DFT results

When the (010) surface of ZrTi2Nb6 (C2/m) (6.9 Å film) is calculated with DFT-r2SCAN, the vacuum work function is 4.56 eV. We ran DFT-HSE06 on the (110) surface of AgYBaSe3 (Cmcm) (8.1 Å thick film) and found that its calculated electronic band gap is 2.69 eV. When As_Al^{0} (site 2 of 8) in Al8PAs5Sb2 (Pm) (48-atom host supercell, chemical potentials taken from the elemental phases) is calculated with PET-OMat-S (machine-learned potential), the energy of formation is 2.02 eV. We ran DFT-r2SCAN on a neutral Ba vacancy (7-fold site) in Ba4BiI5 (Immm) (30-atom cell) and found that its average outward relaxation of the first-neighbor shell around the defect is 0.244 Å and its largest displacement magnitude among host-lattice atoms is 0.530 Å. We ran r²SCAN+SOC on the (010) surface of Pt5Ta (Cmmm) (11.8 Å thick film) and found that its vacuum work function is 4.88 eV. When a neutral Si vacancy (site 4 of 5) in GeSi5 (P63mc) (48-atom cell, Ge-rich) is calculated with DFT-PBEsol (remark: doubtful: the cell, or its vacuum, may be too small for this result), the energy of formation is 2.61 eV. We ran DFT-HSE06 on the (10-10) surface of Sn3Au2 (R-3c) (8.4 Å thick film) and found that its vacuum work function is 4.20 eV. When V_I^{0} (site 1 of 2) in NbOBrI2 (C2) (30-atom host supercell, chemical potentials taken from the elemental phases) is calculated with rVV10, the energy of formation is 1.88 eV. When Ga2ZnY9 (Cmmm) is calculated with AM05 (remark: doubtful: it includes the strain energy of another functional's geometry), the formation energy referenced to the P4/mmm phases of Y3Zn and Y3Ga is -2.318 meV per atom. We ran DFT-r2SCAN on the (010) surface of MgHg2S3 (Imm2) (12.3 Å film) and found that its surface formation energy is 0.27 J/m². When the (010) surface of InPd2 (Pnma) (4.2 Å thick film) is calculated with DFT-HSE06, the calculated electronic band gap is 0.00 eV. We ran SevenNet-0 (machine-learned potential) on ordered ZrTe0.5Se0.5 (Pmc21) and found that its mean atomic volume is 23.4 Å³ per atom. When N_O (4-fold site) in Cu2CaO3 (Pmmn) (1 in every 24 substituted) is calculated with DFT-HSE06 (remark: doubtful: the cells may differ in a second way, such as a distortion that only some of them made, so their differences needn't come from the stated change), the density of electronic states g(E) within roughly 0.4 eV on either side of the Fermi level is 0.183 states/eV per atom. When the (001) surface of CaPt4Ge2 (P42/mnm) (9.8 Å film) is calculated with DFT-r2SCAN, the average distance from each atom to its closest neighbor is 2.549 Å, the separation of the film's two opposite outermost atomic planes is 8.188 Å and the smallest interatomic separation is 2.434 Å. We ran DFT-PBEsol on Mn4UP2 (P42/mnm) and found that its E_form is -0.66 eV per atom. We ran r²SCAN+SOC on the (001) surface of Pt8Nb (I4/mmm) (5.9 Å thick film) and found that its vacuum work function is 5.28 eV.